First-principles data

crystal  symmetry  system  functional  remark  formation energy E_f [eV]
In2GaAlN4  #8  neutral indium-on-gallium antisite (In_{Ga}) (site 1 of 2), 32-atom cell, from the pure elements  PET-OMat-S (machine-learned potential)  -  0.89
AlN  -  neutral aluminum-site vacancy (V_{Al}), under +1% of biaxial strain in the (0001) plane, 36-atom cell, Al-rich  AM05  doubtful: it includes the strain energy of another functional's geometry  9.51
TiTaAl6  #65  neutral tantalum-site vacancy (V_{Ta}), 32-atom cell, from the pure elements  rSCAN  doubtful: it includes the strain energy of another functional's geometry  2.33
HfTaC2  #123  neutral hafnium-site vacancy (V_{Hf}), 32-atom cell, from the pure elements  DFT-PBEsol  -  7.07
Hg2Zn3S2Se3  #8  neutral mercury-site vacancy (V_{Hg}) (next to 3 S and 1 Se), 30-atom cell, from the pure elements  MACE-MPA-0 (machine-learned potential)  -  1.45
Sn2GeSi5  #8  neutral silicon-site vacancy (V_{Si}) (site 3 of 3), 32-atom cell, from the pure elements  PET-OMat-S (machine-learned potential)  -  1.65
zincblende GaBi  -  neutral bismuth self-interstitial (Bi_{i}), 32-atom cell, Ga-rich  MACE-MPA-0 (machine-learned potential)  -  1.65
MoAl12  #204  neutral aluminum self-interstitial (Al_{i}), 26-atom cell, Mo-rich  PET-OMAD-S (machine-learned potential)  -  2.16